Calculated properties

With LC-ωPBE + transition-state theory with a kT/h prefactor, we obtain for a Si dangling bond (backed by three Si, a centre of the Pb family) near the interface of Si(110)/SiO2 interface (0.9 Å into the Si from interface 1, total charge 0, reaction: Si• + H2 → Si-H + H) (remark: one path at one site in one model; the released atom ends up bonded, not free; the same calculation in HSE06 missed its lab check) a log10 of the ZPE-corrected forward rate constant in s⁻¹ at 125 °C of 3.4, a log10 of the ZPE-corrected forward rate constant in s⁻¹ at 400 °C of 7.5, a log10 of the ZPE-corrected reverse rate constant in s⁻¹ at 125 °C of 4.5 and a log10 of the ZPE-corrected reverse rate constant in s⁻¹ at 400 °C of 8.1.